Calculated properties

- CdMg3O4 in R-3m, No. 166: MACE-MPA-0 (machine-learned potential) volume 10.6 Å³ per atom
- HgKCl3 in Pm-3m, No. 221: PET-MAD-S 1.6 (machine-learned potential) volume 29.2 Å³ per atom